Relaxed structures from a DFT study of C on Si's site at the Si core of the basal 30° Shockley partial in SiC (P63mc)

They can include metastable forms and reference structures, such as a clean host or a free molecule. Learned potentials proposed many of the starting structures, and made any amorphous part.

The defect in the perfect supercell (C449Si447), relaxed in r2SCAN:
896
Lattice="18.6574 -20.1532 -1.5388 18.6574 20.1532 1.5388 0 0 12.3107" pbc="T T T"
C 18.657 -20.148 -1.539
Si 17.78 -17.686 -0.016
C 17.778 -15.775 -0.014
Si 15.999 -15.132 -0.003
Si 21.316 -15.132 -0.003
C 15.997 -13.239 -0.001
C 21.32 -13.239 -0.003
Si 14.219 -12.603 0
Si 19.545 -12.605 -0.001
Si 24.876 -12.598 0
C 14.217 -10.707 0
C 19.546 -10.708 0
C 24.877 -10.703 0
Si 10.662 -10.078 0
Si 15.993 -10.082 0
Si 21.322 -10.082 -0.001
Si 26.654 -10.078 0
C 10.661 -8.19 0
C 15.992 -8.193 0
C 21.323 -8.193 0
C 26.654 -8.19 0
Si 7.106 -7.556 0
Si 12.438 -7.56 0
Si 17.769 -7.561 0
Si 23.1 -7.56 0
Si 28.431 -7.558 0
C 7.103 -5.661 0
C 12.437 -5.664 0
C 17.769 -5.666 0
C 23.1 -5.665 0
C 28.432 -5.663 0
Si 5.326 -5.035 0
Si 10.659 -5.04 0
Si 15.991 -5.041 0
Si 21.323 -5.041 0
Si 26.655 -5.04 0
Si 31.987 -5.037 0
C 10.658 -3.151 0
C 15.991 -3.152 0
C 21.323 -3.152 0
C 26.657 -3.151 0
C 5.325 -3.147 0
C 31.991 -3.149 0
Si 3.55 -2.511 0
Si 8.881 -2.519 0
Si 14.214 -2.521 0
Si 19.546 -2.521 0
Si 24.879 -2.52 0
Si 30.214 -2.519 0
C 3.554 -0.62 0
C 8.879 -0.625 0
C 14.213 -0.625 0
C 19.546 -0.626 0
C 24.88 -0.625 0
C 30.22 -0.624 0
C 35.74 -0.555 0
Si 5.326 0.001 0
Si 10.657 -0.001 0
Si 15.991 -0.002 0
Si 21.324 -0.002 0
Si 26.658 -0.001 0
Si 32.001 0 0
C 0.788 -0.556 1.367
C 18.657 -18.267 1.54
Si 20.433 -17.639 1.538
C 15.107 -15.743 1.538
C 20.435 -15.747 1.54
Si 18.658 -15.133 1.533
C 13.328 -13.23 1.539
C 18.656 -13.24 1.535
C 23.987 -13.23 1.538
Si 16.881 -12.603 1.538
Si 22.209 -12.603 1.536
C 11.55 -10.703 1.539
C 16.881 -10.707 1.538
C 22.21 -10.707 1.538
Si 13.328 -10.08 1.538
Si 18.657 -10.083 1.538
Si 23.987 -10.08 1.538
C 7.994 -8.188 1.539
C 13.326 -8.191 1.539
C 18.657 -8.193 1.539
C 23.988 -8.191 1.539
C 29.32 -8.188 1.539
Si 9.772 -7.558 1.539
Si 15.103 -7.561 1.539
Si 20.434 -7.561 1.539
Si 25.765 -7.559 1.539
C 9.77 -5.663 1.539
C 15.103 -5.665 1.539
C 20.434 -5.666 1.539
C 25.766 -5.664 1.539
C 31.099 -5.661 1.539
Si 7.993 -5.038 1.539
Si 13.325 -5.041 1.539
Si 18.657 -5.042 1.539
Si 23.989 -5.041 1.539
Si 29.321 -5.039 1.539
C 13.325 -3.152 1.539
C 18.657 -3.152 1.539
C 23.99 -3.152 1.539
C 7.991 -3.15 1.539
C 29.324 -3.15 1.538
Si 6.214 -2.518 1.539
Si 11.547 -2.52 1.539
Si 16.88 -2.521 1.539
Si 22.213 -2.521 1.539
Si 27.546 -2.52 1.539
Si 32.886 -2.516 1.533
C 6.212 -0.624 1.538
C 11.546 -0.625 1.539
C 16.88 -0.626 1.539
C 22.213 -0.626 1.539
C 27.549 -0.625 1.538
C 32.913 -0.623 1.521
Si 2.623 0.007 1.502
Si 7.99 -0.001 1.539
Si 13.324 -0.002 1.539
Si 18.657 -0.002 1.539
Si 23.991 -0.002 1.539
Si 29.328 -0.001 1.537
Si 34.705 0.007 1.523
C 2.664 1.886 1.538
C 7.993 1.887 1.539
C 13.325 1.887 1.539
C 18.657 1.887 1.539
C 23.99 1.887 1.539
C 29.323 1.887 1.538
C 34.652 1.886 1.539
Si 4.438 2.517 1.536
Si 9.77 2.518 1.539
Si 15.102 2.519 1.539
Si 20.435 2.519 1.539
Si 25.767 2.518 1.539
Si 31.1 2.518 1.538
C 4.439 4.41 1.537
C 9.771 4.413 1.539
C 15.103 4.414 1.539
C 20.434 4.414 1.539
C 25.766 4.413 1.539
C 31.098 4.412 1.539
Si 7.994 5.036 1.539
Si 13.326 5.037 1.539
Si 18.657 5.038 1.539
Si 23.989 5.037 1.539
Si 29.32 5.036 1.539
C 7.995 6.925 1.539
C 13.326 6.927 1.539
C 18.657 6.927 1.539
C 23.988 6.926 1.539
C 29.32 6.925 1.539
Si 11.55 7.558 1.539
Si 16.881 7.558 1.539
Si 22.211 7.558 1.539
Si 27.543 7.557 1.539
C 11.551 9.453 1.539
C 16.881 9.454 1.539
C 22.211 9.454 1.539
C 27.542 9.452 1.539
Si 13.327 10.078 1.539
Si 18.657 10.078 1.539
Si 23.987 10.078 1.539
C 13.329 11.967 1.539
C 18.657 11.967 1.539
C 23.986 11.968 1.539
Si 15.106 12.6 1.539
Si 20.435 12.598 1.539
C 15.107 14.496 1.539
C 20.434 14.492 1.539
Si 18.658 15.108 1.539
C 18.658 16.983 1.539
Si 16.924 17.668 1.539
Si 37.303 0.007 3.03
Si 19.525 17.668 3.042
Si 17.769 -17.638 3.077
C 17.77 -15.744 3.077
Si 15.994 -15.119 3.077
Si 21.322 -15.119 3.078
C 15.993 -13.231 3.078
C 21.321 -13.232 3.077
Si 14.216 -12.599 3.078
Si 19.544 -12.604 3.076
Si 24.875 -12.598 3.077
C 14.215 -10.704 3.078
C 19.545 -10.708 3.077
C 24.876 -10.703 3.077
Si 10.661 -10.078 3.078
Si 15.992 -10.081 3.077
Si 21.322 -10.082 3.077
Si 26.653 -10.078 3.078
C 10.66 -8.189 3.078
C 15.992 -8.192 3.077
C 21.323 -8.193 3.077
C 26.654 -8.189 3.078
Si 7.106 -7.556 3.077
Si 12.438 -7.559 3.078
Si 17.769 -7.561 3.078
Si 23.1 -7.56 3.078
Si 28.431 -7.557 3.078
C 7.103 -5.661 3.077
C 12.436 -5.664 3.078
C 17.769 -5.666 3.078
C 23.1 -5.665 3.078
C 28.433 -5.662 3.078
Si 5.326 -5.036 3.077
Si 10.659 -5.04 3.078
Si 15.991 -5.041 3.078
Si 21.323 -5.041 3.078
Si 26.655 -5.04 3.078
Si 31.989 -5.035 3.076
C 10.658 -3.151 3.078
C 15.991 -3.152 3.078
C 21.324 -3.152 3.078
C 26.657 -3.151 3.077
C 5.321 -3.146 3.076
C 31.993 -3.146 3.074
Si 3.541 -2.516 3.073
Si 8.88 -2.519 3.078
Si 14.213 -2.521 3.078
Si 19.546 -2.521 3.078
Si 24.879 -2.52 3.078
Si 30.215 -2.518 3.075
C 3.515 -0.623 3.057
C 8.879 -0.625 3.078
C 14.213 -0.625 3.078
C 19.547 -0.626 3.078
C 24.881 -0.625 3.077
C 30.224 -0.624 3.072
C 35.538 -0.619 3.081
Si 5.309 -0.001 3.067
Si 10.657 -0.001 3.078
Si 15.991 -0.002 3.078
Si 21.324 -0.002 3.078
Si 26.659 -0.001 3.077
Si 32.007 -0.001 3.069
C 5.324 1.887 3.076
C 10.658 1.887 3.078
C 15.991 1.887 3.078
C 21.324 1.887 3.078
C 26.656 1.887 3.078
C 31.991 1.887 3.075
Si 7.103 2.517 3.077
Si 12.436 2.518 3.078
Si 17.768 2.519 3.078
Si 23.101 2.518 3.078
Si 28.433 2.518 3.077
Si 33.766 2.517 3.077
C 7.104 4.412 3.077
C 12.437 4.413 3.078
C 17.769 4.414 3.078
C 23.1 4.413 3.078
C 28.432 4.413 3.078
Si 5.328 5.035 3.076
Si 10.66 5.037 3.078
Si 15.992 5.038 3.078
Si 21.323 5.038 3.078
Si 26.655 5.037 3.078
Si 31.987 5.035 3.077
C 10.661 6.926 3.078
C 15.992 6.927 3.078
C 21.323 6.927 3.078
C 26.654 6.926 3.078
Si 8.884 7.557 3.078
Si 14.215 7.558 3.078
Si 19.546 7.558 3.078
Si 24.877 7.558 3.078
Si 30.209 7.556 3.078
C 8.885 9.451 3.078
C 14.216 9.453 3.078
C 19.546 9.454 3.078
C 24.876 9.453 3.077
Si 10.662 10.076 3.078
Si 15.992 10.078 3.078
Si 21.322 10.078 3.078
Si 26.653 10.076 3.078
C 15.993 11.967 3.077
C 21.322 11.967 3.078
Si 12.44 12.597 3.078
Si 17.769 12.598 3.079
Si 23.097 12.6 3.078
C 17.77 14.492 3.078
C 23.093 14.497 3.077
Si 15.999 15.126 3.073
Si 21.315 15.126 3.076
C 16.006 17.021 3.068
C 21.307 17.021 3.073
C 18.658 -18.267 4.616
Si 20.433 -17.636 4.616
C 15.105 -15.741 4.617
C 20.434 -15.742 4.616
Si 18.657 -15.12 4.616
C 13.327 -13.229 4.617
C 18.657 -13.232 4.616
C 23.987 -13.229 4.616
Si 16.88 -12.6 4.617
Si 22.21 -12.599 4.616
C 11.55 -10.702 4.617
C 16.88 -10.705 4.617
C 22.21 -10.705 4.616
Si 13.327 -10.079 4.617
Si 18.657 -10.083 4.617
Si 23.988 -10.08 4.617
C 7.995 -8.188 4.616
C 13.326 -8.191 4.617
C 18.658 -8.193 4.617
C 23.988 -8.191 4.617
C 29.32 -8.188 4.617
Si 9.772 -7.558 4.616
Si 15.103 -7.56 4.617
Si 20.434 -7.561 4.617
Si 25.766 -7.559 4.617
C 9.77 -5.663 4.616
C 15.102 -5.665 4.617
C 20.434 -5.666 4.617
C 25.767 -5.664 4.617
C 31.1 -5.66 4.616
Si 7.992 -5.038 4.616
Si 13.325 -5.041 4.617
Si 18.657 -5.042 4.617
Si 23.989 -5.041 4.617
Si 29.322 -5.038 4.616
C 13.324 -3.152 4.617
C 18.657 -3.152 4.617
C 23.99 -3.152 4.617
C 7.989 -3.149 4.616
C 29.325 -3.149 4.615
Si 6.21 -2.519 4.615
Si 11.546 -2.52 4.617
Si 16.88 -2.521 4.617
Si 22.213 -2.521 4.617
Si 27.547 -2.52 4.616
Si 32.877 -2.517 4.616
C 0.884 -0.622 4.589
C 6.201 -0.624 4.611
C 11.545 -0.625 4.617
C 16.88 -0.626 4.617
C 22.214 -0.626 4.617
C 27.55 -0.625 4.615
C 32.879 -0.624 4.616
Si 2.656 0 4.611
Si 7.984 -0.001 4.614
Si 13.324 -0.002 4.617
Si 18.658 -0.002 4.617
Si 23.991 -0.002 4.617
Si 29.329 -0.001 4.613
Si 34.653 0.001 4.617
C 2.663 1.887 4.616
C 7.991 1.887 4.616
C 13.325 1.887 4.617
C 18.657 1.887 4.617
C 23.99 1.887 4.617
C 29.323 1.887 4.616
C 34.651 1.887 4.617
Si 4.439 2.518 4.616
Si 9.769 2.518 4.616
Si 15.102 2.519 4.617
Si 20.435 2.519 4.617
Si 25.768 2.518 4.617
Si 31.1 2.517 4.615
C 4.441 4.412 4.616
C 9.771 4.413 4.616
C 15.103 4.414 4.617
C 20.434 4.414 4.617
C 25.766 4.413 4.617
C 31.099 4.412 4.616
Si 7.994 5.036 4.616
Si 13.326 5.037 4.617
Si 18.657 5.038 4.617
Si 23.989 5.037 4.617
Si 29.321 5.036 4.616
C 7.995 6.925 4.616
C 13.326 6.927 4.617
C 18.658 6.927 4.617
C 23.988 6.926 4.616
C 29.32 6.925 4.616
Si 11.55 7.558 4.617
Si 16.881 7.559 4.617
Si 22.212 7.558 4.617
Si 27.543 7.557 4.616
C 11.551 9.453 4.617
C 16.881 9.454 4.617
C 22.211 9.453 4.617
C 27.542 9.452 4.616
Si 13.328 10.078 4.617
Si 18.658 10.078 4.617
Si 23.987 10.077 4.616
C 13.329 11.967 4.616
C 18.658 11.967 4.617
C 23.986 11.967 4.616
Si 15.106 12.601 4.615
Si 20.433 12.6 4.616
C 15.109 14.498 4.613
C 20.433 14.496 4.615
Si 18.66 15.127 4.611
C 18.661 17.022 4.604
Si 16.883 17.643 4.616
Si 19.545 17.638 6.148
Si 17.769 -17.638 6.156
C 17.77 -15.744 6.156
Si 15.994 -15.119 6.156
Si 21.322 -15.119 6.155
C 15.993 -13.231 6.155
C 21.322 -13.231 6.156
Si 14.216 -12.599 6.155
Si 19.544 -12.604 6.157
Si 24.875 -12.598 6.156
C 14.215 -10.704 6.155
C 19.545 -10.708 6.156
C 24.876 -10.703 6.156
Si 10.661 -10.078 6.155
Si 15.992 -10.081 6.156
Si 21.322 -10.082 6.156
Si 26.654 -10.078 6.155
C 10.66 -8.189 6.155
C 15.992 -8.192 6.156
C 21.323 -8.193 6.156
C 26.655 -8.189 6.155
Si 7.106 -7.557 6.155
Si 12.437 -7.559 6.156
Si 17.769 -7.561 6.155
Si 23.1 -7.56 6.155
Si 28.432 -7.557 6.155
C 7.105 -5.662 6.155
C 12.436 -5.664 6.156
C 17.769 -5.666 6.155
C 23.1 -5.665 6.155
C 28.434 -5.662 6.155
Si 5.328 -5.038 6.155
Si 10.658 -5.039 6.155
Si 15.991 -5.041 6.155
Si 21.323 -5.041 6.155
Si 26.656 -5.039 6.155
Si 31.988 -5.037 6.156
C 10.656 -3.15 6.156
C 15.991 -3.152 6.155
C 21.324 -3.152 6.155
C 26.658 -3.15 6.155
C 5.325 -3.15 6.155
C 31.989 -3.148 6.155
Si 3.548 -2.519 6.155
Si 8.878 -2.519 6.155
Si 14.213 -2.521 6.155
Si 19.546 -2.521 6.155
Si 24.88 -2.52 6.155
Si 30.212 -2.519 6.155
C 3.542 -0.624 6.155
C 8.873 -0.625 6.155
C 14.213 -0.626 6.155
C 19.547 -0.626 6.155
C 24.882 -0.625 6.155
C 30.213 -0.624 6.155
C 35.54 -0.623 6.155
Si -0.002 -0.001 6.155
Si 5.319 -0.001 6.155
Si 10.654 -0.002 6.155
Si 15.991 -0.002 6.155
Si 21.324 -0.002 6.155
Si 26.661 -0.002 6.155
Si 31.989 -0.001 6.155
C 5.326 1.887 6.155
C 10.657 1.887 6.155
C 15.991 1.887 6.155
C 21.324 1.887 6.155
C 26.657 1.887 6.155
C 31.988 1.887 6.155
Si 7.103 2.518 6.155
Si 12.435 2.518 6.155
Si 17.768 2.519 6.155
Si 23.101 2.518 6.155
Si 28.435 2.517 6.155
Si 33.763 2.519 6.155
C 7.106 4.412 6.155
C 12.436 4.413 6.155
C 17.769 4.414 6.155
C 23.1 4.414 6.155
C 28.433 4.412 6.155
Si 5.329 5.036 6.155
Si 10.659 5.037 6.155
Si 15.992 5.038 6.155
Si 21.323 5.038 6.155
Si 26.655 5.037 6.155
Si 31.986 5.035 6.155
C 10.661 6.926 6.155
C 15.992 6.927 6.156
C 21.323 6.927 6.155
C 26.654 6.926 6.155
Si 8.883 7.556 6.155
Si 14.215 7.559 6.155
Si 19.546 7.559 6.155
Si 24.877 7.558 6.155
Si 30.208 7.556 6.155
C 8.885 9.451 6.155
C 14.216 9.454 6.155
C 19.546 9.454 6.156
C 24.876 9.453 6.155
Si 10.662 10.076 6.155
Si 15.993 10.079 6.155
Si 21.322 10.078 6.155
Si 26.653 10.076 6.155
C 15.994 11.97 6.155
C 21.322 11.967 6.155
Si 12.44 12.598 6.155
Si 17.771 12.602 6.154
Si 23.099 12.598 6.155
C 17.773 14.5 6.153
C 23.098 14.492 6.155
Si 15.995 15.119 6.154
Si 21.321 15.117 6.155
C 15.996 17.007 6.154
C 21.32 17.004 6.154
C 18.657 -18.267 7.693
Si 20.433 -17.639 7.695
C 15.107 -15.743 7.695
C 20.435 -15.747 7.693
Si 18.658 -15.133 7.7
C 13.328 -13.23 7.694
C 18.656 -13.24 7.697
C 23.987 -13.23 7.695
Si 16.881 -12.603 7.695
Si 22.209 -12.603 7.696
C 11.55 -10.703 7.694
C 16.881 -10.707 7.695
C 22.21 -10.707 7.695
Si 13.327 -10.08 7.695
Si 18.657 -10.083 7.695
Si 23.988 -10.08 7.695
C 7.995 -8.188 7.695
C 13.326 -8.191 7.695
C 18.657 -8.193 7.694
C 23.988 -8.191 7.694
C 29.321 -8.188 7.694
Si 9.771 -7.558 7.694
Si 15.103 -7.56 7.694
Si 20.434 -7.561 7.694
Si 25.766 -7.559 7.694
C 9.77 -5.663 7.695
C 15.102 -5.665 7.694
C 20.434 -5.666 7.694
C 25.767 -5.664 7.694
C 31.1 -5.66 7.695
Si 7.992 -5.038 7.695
Si 13.325 -5.041 7.694
Si 18.657 -5.042 7.694
Si 23.989 -5.041 7.694
Si 29.322 -5.038 7.695
C 13.324 -3.152 7.694
C 18.657 -3.152 7.694
C 23.99 -3.152 7.694
C 7.989 -3.149 7.695
C 29.325 -3.149 7.696
Si 6.21 -2.519 7.696
Si 11.546 -2.52 7.694
Si 16.88 -2.521 7.694
Si 22.213 -2.521 7.694
Si 27.547 -2.52 7.695
Si 32.877 -2.517 7.695
C 0.884 -0.622 7.721
C 6.201 -0.624 7.699
C 11.545 -0.625 7.694
C 16.88 -0.626 7.694
C 22.214 -0.626 7.694
C 27.55 -0.625 7.696
C 32.879 -0.624 7.695
Si 2.656 0 7.7
Si 7.984 -0.001 7.697
Si 13.323 -0.002 7.694
Si 18.658 -0.002 7.694
Si 23.991 -0.002 7.694
Si 29.329 -0.001 7.697
Si 34.653 0.001 7.694
C 2.663 1.887 7.694
C 7.991 1.887 7.695
C 13.325 1.887 7.694
C 18.657 1.887 7.694
C 23.99 1.887 7.694
C 29.323 1.887 7.695
C 34.651 1.887 7.693
Si 4.439 2.518 7.695
Si 9.769 2.518 7.695
Si 15.102 2.519 7.694
Si 20.435 2.519 7.694
Si 25.768 2.518 7.694
Si 31.1 2.517 7.696
C 4.441 4.412 7.694
C 9.771 4.413 7.694
C 15.103 4.414 7.694
C 20.434 4.414 7.694
C 25.766 4.413 7.694
C 31.099 4.412 7.695
Si 7.994 5.036 7.695
Si 13.326 5.038 7.694
Si 18.657 5.038 7.694
Si 23.989 5.037 7.694
Si 29.321 5.036 7.695
C 7.995 6.925 7.694
C 13.326 6.927 7.694
C 18.657 6.927 7.694
C 23.988 6.927 7.694
C 29.32 6.925 7.694
Si 11.55 7.558 7.694
Si 16.881 7.559 7.694
Si 22.211 7.558 7.694
Si 27.543 7.557 7.694
C 11.55 9.453 7.694
C 16.881 9.455 7.694
C 22.211 9.454 7.694
C 27.542 9.452 7.694
Si 13.328 10.078 7.694
Si 18.657 10.079 7.694
Si 23.988 10.077 7.694
C 13.329 11.967 7.694
C 18.657 11.97 7.694
C 23.987 11.966 7.694
Si 15.106 12.6 7.694
Si 20.434 12.599 7.694
C 15.108 14.495 7.694
C 20.434 14.493 7.694
Si 18.66 15.121 7.694
C 18.66 17.011 7.694
Si 16.883 17.637 7.694
Si 17.78 -17.686 9.249
C 17.778 -15.775 9.247
Si 15.999 -15.132 9.236
Si 21.316 -15.132 9.236
C 15.997 -13.239 9.234
C 21.32 -13.239 9.236
Si 14.219 -12.603 9.233
Si 19.545 -12.605 9.234
Si 24.876 -12.598 9.233
C 14.217 -10.707 9.233
C 19.546 -10.708 9.233
C 24.877 -10.703 9.233
Si 10.662 -10.078 9.233
Si 15.993 -10.082 9.233
Si 21.322 -10.082 9.233
Si 26.654 -10.078 9.233
C 10.66 -8.189 9.233
C 15.992 -8.193 9.233
C 21.323 -8.193 9.233
C 26.654 -8.189 9.233
Si 7.106 -7.556 9.233
Si 12.438 -7.559 9.233
Si 17.769 -7.561 9.233
Si 23.1 -7.56 9.233
Si 28.431 -7.557 9.233
C 7.103 -5.661 9.234
C 12.436 -5.664 9.233
C 17.769 -5.666 9.233
C 23.1 -5.665 9.233
C 28.433 -5.662 9.233
Si 5.326 -5.036 9.234
Si 10.659 -5.04 9.233
Si 15.991 -5.041 9.233
Si 21.323 -5.041 9.233
Si 26.655 -5.04 9.233
Si 31.989 -5.035 9.235
C 10.658 -3.151 9.233
C 15.991 -3.152 9.233
C 21.324 -3.152 9.233
C 26.657 -3.151 9.233
C 5.321 -3.146 9.235
C 31.993 -3.146 9.237
Si 3.541 -2.516 9.238
Si 8.88 -2.519 9.233
Si 14.213 -2.521 9.233
Si 19.546 -2.521 9.233
Si 24.879 -2.52 9.233
Si 30.215 -2.518 9.236
C 8.879 -0.625 9.233
C 14.213 -0.625 9.233
C 19.547 -0.626 9.233
C 24.881 -0.625 9.233
C 30.224 -0.624 9.239
C 35.538 -0.619 9.23
Si 5.309 -0.001 9.243
Si 10.657 -0.001 9.233
Si 15.991 -0.002 9.233
Si 21.324 -0.002 9.233
Si 26.659 -0.001 9.234
Si 32.007 -0.001 9.242
C 5.324 1.887 9.235
C 10.658 1.887 9.233
C 15.991 1.887 9.233
C 21.324 1.887 9.233
C 26.656 1.887 9.233
C 31.991 1.886 9.235
Si 7.103 2.517 9.234
Si 12.436 2.519 9.233
Si 17.768 2.519 9.233
Si 23.101 2.519 9.233
Si 28.433 2.518 9.234
Si 33.766 2.517 9.233
C 7.104 4.412 9.234
C 12.437 4.414 9.233
C 17.769 4.414 9.233
C 23.1 4.414 9.233
C 28.432 4.413 9.233
Si 5.328 5.035 9.234
Si 10.66 5.037 9.233
Si 15.992 5.038 9.233
Si 21.323 5.038 9.233
Si 26.655 5.037 9.233
Si 31.987 5.035 9.234
C 10.661 6.926 9.233
C 15.992 6.927 9.233
C 21.323 6.927 9.233
C 26.654 6.926 9.233
Si 8.884 7.557 9.233
Si 14.215 7.559 9.233
Si 19.546 7.559 9.233
Si 24.877 7.558 9.233
Si 30.209 7.556 9.233
C 8.885 9.452 9.233
C 14.216 9.454 9.233
C 19.546 9.454 9.233
C 24.876 9.453 9.233
Si 10.662 10.076 9.233
Si 15.993 10.079 9.233
Si 21.322 10.078 9.233
Si 26.653 10.076 9.233
C 15.994 11.97 9.234
C 21.322 11.967 9.234
Si 12.44 12.598 9.233
Si 17.771 12.602 9.234
Si 23.099 12.598 9.233
C 17.773 14.5 9.236
C 23.097 14.492 9.233
Si 15.995 15.119 9.235
Si 21.321 15.117 9.233
C 15.996 17.007 9.234
C 21.32 17.004 9.234
Si 19.545 17.638 9.24
C 3.515 -0.623 9.253
Si 37.303 0.007 9.28
C 18.658 -18.47 10.772
Si 20.415 -17.686 10.772
C 20.418 -15.775 10.772
C 15.104 -15.747 10.772
Si 18.658 -15.128 10.772
C 13.329 -13.231 10.772
C 18.657 -13.238 10.772
C 23.987 -13.23 10.772
Si 16.882 -12.605 10.772
Si 22.21 -12.603 10.772
C 11.551 -10.703 10.772
C 16.881 -10.708 10.772
C 22.211 -10.707 10.772
Si 13.328 -10.081 10.772
Si 18.657 -10.083 10.772
Si 23.988 -10.08 10.772
C 7.994 -8.188 10.772
C 13.327 -8.192 10.772
C 18.657 -8.193 10.772
C 23.988 -8.191 10.772
C 29.32 -8.188 10.772
Si 9.772 -7.558 10.772
Si 15.104 -7.561 10.772
Si 20.434 -7.561 10.772
Si 25.765 -7.559 10.772
C 9.77 -5.663 10.772
C 15.103 -5.665 10.772
C 20.434 -5.666 10.772
C 25.766 -5.664 10.772
C 31.099 -5.661 10.772
Si 7.993 -5.038 10.772
Si 13.325 -5.041 10.772
Si 18.657 -5.042 10.772
Si 23.989 -5.041 10.772
Si 29.321 -5.039 10.772
C 13.325 -3.152 10.772
C 18.657 -3.152 10.772
C 23.99 -3.152 10.772
C 7.991 -3.15 10.772
C 29.324 -3.15 10.773
Si 6.214 -2.518 10.772
Si 11.547 -2.52 10.772
Si 16.88 -2.521 10.772
Si 22.213 -2.521 10.772
Si 27.546 -2.52 10.772
Si 32.886 -2.516 10.778
C 6.212 -0.624 10.772
C 11.546 -0.625 10.772
C 16.88 -0.626 10.772
C 22.213 -0.626 10.772
C 27.549 -0.625 10.772
C 32.913 -0.623 10.79
Si 2.623 0.007 10.808
Si 7.99 -0.001 10.771
Si 13.324 -0.002 10.772
Si 18.657 -0.002 10.772
Si 23.991 -0.002 10.772
Si 29.328 -0.001 10.774
Si 34.705 0.007 10.788
C 2.664 1.887 10.772
C 7.993 1.887 10.772
C 13.325 1.887 10.772
C 18.657 1.887 10.772
C 23.99 1.887 10.772
C 29.323 1.887 10.772
C 34.652 1.887 10.771
Si 4.439 2.517 10.774
Si 9.77 2.518 10.772
Si 15.102 2.519 10.772
Si 20.435 2.519 10.772
Si 25.767 2.518 10.772
Si 31.1 2.518 10.773
C 4.439 4.41 10.773
C 9.771 4.413 10.772
C 15.103 4.414 10.772
C 20.434 4.414 10.772
C 25.766 4.413 10.772
C 31.098 4.412 10.772
Si 7.994 5.036 10.772
Si 13.326 5.038 10.772
Si 18.657 5.038 10.772
Si 23.989 5.037 10.772
Si 29.32 5.036 10.772
C 7.995 6.925 10.772
C 13.327 6.927 10.772
C 18.657 6.927 10.772
C 23.988 6.927 10.772
C 29.32 6.925 10.772
Si 11.55 7.558 10.772
Si 16.881 7.559 10.772
Si 22.211 7.558 10.772
Si 27.543 7.557 10.772
C 11.551 9.453 10.772
C 16.881 9.454 10.772
C 22.211 9.453 10.772
C 27.542 9.452 10.772
Si 13.328 10.078 10.772
Si 18.658 10.078 10.772
Si 23.987 10.078 10.772
C 13.329 11.968 10.772
C 18.658 11.967 10.772
C 23.986 11.967 10.773
Si 15.106 12.601 10.774
Si 20.433 12.6 10.773
C 15.109 14.498 10.776
C 20.433 14.496 10.773
Si 18.66 15.127 10.778
C 18.661 17.023 10.785
Si 16.883 17.643 10.773
C 0.788 -0.556 10.943
C 5.329 1.888 12.311
C 10.659 1.887 12.311
C 15.991 1.887 12.311
C 21.324 1.887 12.311
C 26.656 1.887 12.311
C 31.989 1.887 12.311
Si 7.105 2.519 12.311
Si 12.436 2.519 12.311
Si 17.769 2.519 12.311
Si 23.101 2.518 12.311
Si 28.433 2.518 12.311
Si 33.765 2.514 12.311
C 7.106 4.413 12.311
C 12.437 4.414 12.311
C 17.769 4.414 12.311
C 23.1 4.414 12.311
C 28.432 4.413 12.311
Si 5.329 5.035 12.311
Si 10.66 5.037 12.311
Si 15.992 5.038 12.311
Si 21.323 5.038 12.311
Si 26.655 5.037 12.311
Si 31.986 5.034 12.311
C 10.661 6.926 12.311
C 15.992 6.927 12.311
C 21.323 6.927 12.311
C 26.654 6.926 12.311
Si 8.884 7.557 12.311
Si 14.215 7.558 12.311
Si 19.546 7.558 12.311
Si 24.877 7.558 12.311
Si 30.209 7.555 12.311
C 8.885 9.451 12.311
C 14.216 9.453 12.311
C 19.546 9.454 12.311
C 24.876 9.453 12.311
Si 10.662 10.076 12.311
Si 15.992 10.078 12.311
Si 21.322 10.078 12.31
Si 26.653 10.076 12.311
C 15.993 11.967 12.311
C 21.322 11.967 12.311
Si 12.44 12.597 12.311
Si 17.769 12.598 12.31
Si 23.097 12.6 12.311
C 17.77 14.492 12.311
C 23.093 14.498 12.311
Si 15.999 15.126 12.316
Si 21.315 15.126 12.312
C 16.006 17.021 12.32
C 21.307 17.021 12.316
Si 19.525 17.668 12.346
